MACE-MPA-0 (machine-learned potential) predicts that a neutral vacancy on the aluminum sublattice (V_Al) in titanium aluminide (#141) (36-atom supercell, Ti-rich conditions) has a ΔEf of 1.91 eV.
HSE06 predicts that Cu substituting for Mn in Mn2GeBr6 (C2/m) (1 in 8) (remark: doubtful) has a largest local magnetic moment (spin contribution) of 4.562 Bohr magnetons.
r2SCAN predicts that a germanium dopant on a phosphorus site (Ge_P) in SrRuP2O8 (#12) (1 out of 6) has a M_tot per cell of 7 Bohr magnetons and a largest local magnetic moment (spin contribution) of 1.424 Bohr magnetons.
PBEsol gives the (110) surface of MnAuCuAl (F-43m) (4.3 Å film) a computed VBM–CBM gap of 0.00 eV.